DFT results

When ordered InSb$_{0.25}$As$_{0.25}$P$_{0.5}$ (space group P$\bar{4}$2m) is calculated with r2SCAN (remark: doubtful: it includes the strain energy of another functional's geometry), the mixing energy relative to In$_{4}$Sb$_{3}$As and In$_{4}$AsP$_{3}$ in the P$\bar{4}$3m structure is 31.33 meV/atom.